Simulation summary

Within r²SCAN, NaZr2N3 (I4/mmm) is found to have a bulk modulus of 155 GPa.